DFT results

crystal  space group  theory  result
La2Cu4InSn3  P-4m2  r2SCAN  average Bader charge of La 1.51 e; average Bader charge of Cu -0.45 e; average Bader charge of In -0.06 e; average Bader charge of Sn -0.39 e
V9O22  P21  r²SCAN+U  average Bader charge of V 2.32 e; average Bader charge of O -0.95 e
Cr3NbP6O24  R3  r²SCAN+U  average Bader charge of Cr 2.25 e; average Bader charge of Nb 3.04 e; average Bader charge of P 3.91 e; average Bader charge of O -1.39 e
CoV2Ti8  C2/m  r2SCAN  average Bader charge of Ti 0.49 e; average Bader charge of V -0.80 e; average Bader charge of Co -2.31 e
Al2Pt3Sr  P6/mmm  r2SCAN  average Bader charge of Sr 1.43 e; average Bader charge of Pt -1.79 e; average Bader charge of Al 1.97 e
In2Au5Ba  Pnma  r2SCAN  average Bader charge of Ba 1.42 e; average Bader charge of Au -0.57 e; average Bader charge of In 0.71 e
La2ScSb3  C2/m  r²SCAN+rVV10  average Bader charge of La 1.56 e; average Bader charge of Sc 1.61 e; average Bader charge of Sb -1.58 e
Ga2Ca6NF  Fm-3m  r2SCAN  average Bader charge of Ca 1.31 e; average Bader charge of Ga -2.44 e; average Bader charge of N -2.04 e; average Bader charge of F -0.94 e
UHSe  P-6m2  r2SCAN  average Bader charge of U 1.79 e; average Bader charge of H -0.60 e; average Bader charge of Se -1.19 e
MnK2P2O7  P21/c  r²SCAN+U  average Bader charge of K 0.87 e; average Bader charge of Mn 1.64 e; average Bader charge of P 3.85 e; average Bader charge of O -1.58 e
RuPd2Te6  Pnnm  r²SCAN+rVV10  average Bader charge of Pd -0.18 e; average Bader charge of Ru -0.05 e; average Bader charge of Te 0.07 e
Sr3Pd7In2  R-3m  r2SCAN  average Bader charge of Sr 1.35 e; average Bader charge of Pd -0.68 e; average Bader charge of In 0.37 e
Nb2Sr6O11  P1  r2SCAN  average Bader charge of Sr 1.60 e; average Bader charge of Nb 2.77 e; average Bader charge of O -1.38 e
UCr2O6  P-31m  r²SCAN+U  average Bader charge of Cr 1.90 e; average Bader charge of U 3.10 e; average Bader charge of O -1.15 e
Y8As3TeSe4  R-3m  r²SCAN+rVV10  average Bader charge of Y 1.73 e; average Bader charge of As -2.00 e; average Bader charge of Te -1.49 e; average Bader charge of Se -1.59 e
In4ScCaO8  R3m  r2SCAN  average Bader charge of Ca 1.59 e; average Bader charge of Sc 2.11 e; average Bader charge of In 1.79 e; average Bader charge of O -1.36 e